InGa2AlSb4 (Amm2), neutral Sb-on-In antisite, 32-atom cell by r2SCAN → average displacement of first-nearest-neighbor atoms away from the defect site 0.137 Å, maximum atomic displacement in the host lattice 0.183 Å
rhombohedral GaIrRuMn (R3m), neutral Ir_Ga center, 32-atom simulation cell by PBEsol → average displacement of first-nearest-neighbor atoms away from the defect site 0.047 Å, maximum atomic displacement in the host lattice 0.258 Å